Computed values

Formula & Space group & System & Functional & Remark & Surface formation energy [J/m^2] \\
\hline
rhombohedral NbTaTi$_{2}$C$_{3}$ & R3m & (11-20) surface, 7.7 Å thick film & PBEsol & - & 3.5 \\
Ir3CuAl4 & P4/mmm & (110) surface, 6.3 Å film & r²SCAN & - & 2.0 \\
monoclinic La$_{3}$NOS$_{2}$ & C2/m & (100) surface, 7.8 Å thick film & vdW-DF & doubtful: it includes the strain energy of another functional's geometry & 1.4 \\
tetragonal SnAu$_{8}$ & I4/mmm & (001) surface, 8.2 Å thick film & BEEF-vdW & doubtful: it includes the strain energy of another functional's geometry & 0.7 \\
tetragonal Al$_{4}$Ru$_{5}$Ti & P4/mmm & (110) surface, 6.4 Å thick film & PET-OMAD-S (machine-learned potential) & - & 2.4 \\
orthorhombic PbBrI & Pnma & (100) surface, 8.7 Å thick film & PET-MAD-S 1.6+D3(BJ) (machine-learned potential) & - & 0.2 \\
MoSi2-type Al$_{2}$Os & - & (110) surface, 8.9 Å thick film & LAK & doubtful: it includes the strain energy of another functional's geometry & 2.1 \\
tetragonal MgCa$_{2}$Sr$_{2}$ & I4/mmm & (110) surface, 5.9 Å thick film & PBEsol & - & 0.5 \\